r2SCAN with spin–orbit coupling predicts that Ca(AsF6)(BF4) [Pnma] has a magnitude of the valence-band spin splitting of 0.00 meV, a valence-band spin-splitting coefficient α of 0.00 eV Å, a spin-orbit-induced spin splitting in the conduction band of 0.00 meV and a spin-splitting coefficient α for conduction electrons of 0.00 eV Å.

r2SCAN with spin–orbit coupling gives TiHSeBr [R3m] a magnitude of the valence-band spin splitting of 130 meV and a spin-orbit-induced spin splitting in the conduction band of 16 meV.

r2SCAN with spin–orbit coupling predicts that C24H16N2 [Cm] has a magnitude of the valence-band spin splitting of 0.00 meV and a spin-orbit-induced spin splitting in the conduction band of 0.00 meV.

r2SCAN with spin–orbit coupling predicts that Sr3Sn2O7 [I4/mmm] has a magnitude of the valence-band spin splitting of 0.00 meV, a valence-band spin-splitting coefficient α of 0.00 eV Å, a spin-orbit-induced spin splitting in the conduction band of 0.00 meV and a spin-splitting coefficient α for conduction electrons of 0.00 eV Å.

r2SCAN with spin–orbit coupling gives Ba5SiSb2 [Pnma] a magnitude of the valence-band spin splitting of 0.00 meV, a valence-band spin-splitting coefficient α of 0.00 eV Å, a spin-orbit-induced spin splitting in the conduction band of 0.00 meV and a spin-splitting coefficient α for conduction electrons of 0.00 eV Å.

r2SCAN with spin–orbit coupling gives CaO3 [Aea2] a magnitude of the valence-band spin splitting of 0.00 meV and a spin-orbit-induced spin splitting in the conduction band of 0.00 meV.

r2SCAN with spin–orbit coupling gives Sb3O7F [Cmmm] a magnitude of the valence-band spin splitting of 0.00 meV, a valence-band spin-splitting coefficient α of 0.00 eV Å, a spin-orbit-induced spin splitting in the conduction band of 0.00 meV and a spin-splitting coefficient α for conduction electrons of 0.00 eV Å.

r2SCAN with spin–orbit coupling gives (HCl)(HI) [Cm] a magnitude of the valence-band spin splitting of 0.00 meV, a valence-band spin-splitting coefficient α of 0.08 eV Å, a spin-orbit-induced spin splitting in the conduction band of 3 meV and a spin-splitting coefficient α for conduction electrons of 0.08 eV Å.

r2SCAN with spin–orbit coupling predicts that C9H9NO5S [P-1] has a magnitude of the valence-band spin splitting of 0.00 meV, a valence-band spin-splitting coefficient α of 0.00 eV Å, a spin-orbit-induced spin splitting in the conduction band of 0.00 meV and a spin-splitting coefficient α for conduction electrons of 0.00 eV Å.

r2SCAN with spin–orbit coupling predicts that SrTiO3 [R-3] has a magnitude of the valence-band spin splitting of 0.00 meV, a valence-band spin-splitting coefficient α of 0.00 eV Å, a spin-orbit-induced spin splitting in the conduction band of 0.00 meV and a spin-splitting coefficient α for conduction electrons of 0.00 eV Å.

r2SCAN with spin–orbit coupling gives C12H11N3O4 [P21] a magnitude of the valence-band spin splitting of 0.00 meV and a spin-orbit-induced spin splitting in the conduction band of 0.00 meV.

r2SCAN with spin–orbit coupling predicts that P4S3I2 [P-1] has a magnitude of the valence-band spin splitting of 0.00 meV, a valence-band spin-splitting coefficient α of 0.00 eV Å, a spin-orbit-induced spin splitting in the conduction band of 0.00 meV and a spin-splitting coefficient α for conduction electrons of 0.00 eV Å.

r2SCAN with spin–orbit coupling gives C5H7CdCl2N3O3 [P-1] a magnitude of the valence-band spin splitting of 0.00 meV, a valence-band spin-splitting coefficient α of 0.00 eV Å, a spin-orbit-induced spin splitting in the conduction band of 0.00 meV and a spin-splitting coefficient α for conduction electrons of 0.00 eV Å.

r2SCAN with spin–orbit coupling predicts that Al2S3 [C2/m] has a magnitude of the valence-band spin splitting of 0.00 meV, a valence-band spin-splitting coefficient α of 0.00 eV Å, a spin-orbit-induced spin splitting in the conduction band of 0.00 meV and a spin-splitting coefficient α for conduction electrons of 0.00 eV Å.

r2SCAN with spin–orbit coupling gives LiTaSe3 [C2] a magnitude of the valence-band spin splitting of 84 meV, a valence-band spin-splitting coefficient α of 0.63 eV Å, a spin-orbit-induced spin splitting in the conduction band of 5 meV and a spin-splitting coefficient α for conduction electrons of 0.06 eV Å.

r2SCAN with spin–orbit coupling predicts that InTeCl [P21/c] has a magnitude of the valence-band spin splitting of 0.00 meV, a valence-band spin-splitting coefficient α of 0.00 eV Å, a spin-orbit-induced spin splitting in the conduction band of 0.00 meV and a spin-splitting coefficient α for conduction electrons of 0.00 eV Å.

r2SCAN with spin–orbit coupling predicts that CaMg(SO4)2 [P-3m1] has a magnitude of the valence-band spin splitting of 0.00 meV, a valence-band spin-splitting coefficient α of 0.00 eV Å, a spin-orbit-induced spin splitting in the conduction band of 0.00 meV and a spin-splitting coefficient α for conduction electrons of 0.00 eV Å.

r2SCAN with spin–orbit coupling predicts that Cu3PO4 [P-3m1] has a magnitude of the valence-band spin splitting of 0.00 meV, a valence-band spin-splitting coefficient α of 0.00 eV Å, a spin-orbit-induced spin splitting in the conduction band of 0.00 meV and a spin-splitting coefficient α for conduction electrons of 0.00 eV Å.

r2SCAN with spin–orbit coupling predicts that Al(IO3)3 [P63] has a magnitude of the valence-band spin splitting of 12 meV, a spin-orbit-induced spin splitting in the conduction band of 11 meV and a spin-splitting coefficient α for conduction electrons of 0.22 eV Å.

r2SCAN with spin–orbit coupling predicts that Ca2P2O7 [C2/m] has a magnitude of the valence-band spin splitting of 0.00 meV, a valence-band spin-splitting coefficient α of 0.00 eV Å, a spin-orbit-induced spin splitting in the conduction band of 0.00 meV and a spin-splitting coefficient α for conduction electrons of 0.00 eV Å.

r2SCAN with spin–orbit coupling gives C6H8N6O4 [P-1] a magnitude of the valence-band spin splitting of 0.00 meV, a valence-band spin-splitting coefficient α of 0.00 eV Å, a spin-orbit-induced spin splitting in the conduction band of 0.00 meV and a spin-splitting coefficient α for conduction electrons of 0.00 eV Å.

r2SCAN with spin–orbit coupling predicts that Ag2Hf3OF12 [R-3m] has a magnitude of the valence-band spin splitting of 0.00 meV, a valence-band spin-splitting coefficient α of 0.00 eV Å, a spin-orbit-induced spin splitting in the conduction band of 0.00 meV and a spin-splitting coefficient α for conduction electrons of 0.00 eV Å.

r2SCAN with spin–orbit coupling gives C6H6CuIN2O [P21/c] a magnitude of the valence-band spin splitting of 0.00 meV, a valence-band spin-splitting coefficient α of 0.00 eV Å, a spin-orbit-induced spin splitting in the conduction band of 0.00 meV and a spin-splitting coefficient α for conduction electrons of 0.00 eV Å.

r2SCAN with spin–orbit coupling predicts that KH2PO2 [C2/c] has a magnitude of the valence-band spin splitting of 0.00 meV, a valence-band spin-splitting coefficient α of 0.00 eV Å, a spin-orbit-induced spin splitting in the conduction band of 0.00 meV and a spin-splitting coefficient α for conduction electrons of 0.00 eV Å.

r2SCAN with spin–orbit coupling predicts that Ca3PbTe4 [Pmmm] has a magnitude of the valence-band spin splitting of 0.00 meV, a valence-band spin-splitting coefficient α of 0.00 eV Å, a spin-orbit-induced spin splitting in the conduction band of 0.00 meV and a spin-splitting coefficient α for conduction electrons of 0.00 eV Å.

r2SCAN with spin–orbit coupling predicts that K3P6N11 [P4132] has a magnitude of the valence-band spin splitting of 0.00 meV and a spin-orbit-induced spin splitting in the conduction band of 0.00 meV.

r2SCAN with spin–orbit coupling predicts that Li2C2O2N8·4H2O [P-1] has a magnitude of the valence-band spin splitting of 0.00 meV, a valence-band spin-splitting coefficient α of 0.00 eV Å, a spin-orbit-induced spin splitting in the conduction band of 0.00 meV and a spin-splitting coefficient α for conduction electrons of 0.00 eV Å.

r2SCAN with spin–orbit coupling predicts that Ag3AuS2 [R32] has a magnitude of the valence-band spin splitting of 26 meV and a spin-orbit-induced spin splitting in the conduction band of 9 meV.

r2SCAN with spin–orbit coupling predicts that Sr4AsCl5 [C2/m] has a magnitude of the valence-band spin splitting of 0.00 meV, a valence-band spin-splitting coefficient α of 0.00 eV Å, a spin-orbit-induced spin splitting in the conduction band of 0.00 meV and a spin-splitting coefficient α for conduction electrons of 0.00 eV Å.

r2SCAN with spin–orbit coupling gives ordered Rb1.5K0.5WS4 [P-3m1] a magnitude of the valence-band spin splitting of 0.00 meV, a valence-band spin-splitting coefficient α of 0.00 eV Å, a spin-orbit-induced spin splitting in the conduction band of 0.00 meV and a spin-splitting coefficient α for conduction electrons of 0.00 eV Å.

r2SCAN with spin–orbit coupling gives CsHgSbTe3 [Cmc21] a magnitude of the valence-band spin splitting of 3 meV, a spin-orbit-induced spin splitting in the conduction band of 11 meV and a spin-splitting coefficient α for conduction electrons of 0.28 eV Å.

r2SCAN with spin–orbit coupling gives C12H9N3O2S [P-1] a magnitude of the valence-band spin splitting of 0.00 meV, a valence-band spin-splitting coefficient α of 0.00 eV Å, a spin-orbit-induced spin splitting in the conduction band of 0.00 meV and a spin-splitting coefficient α for conduction electrons of 0.00 eV Å.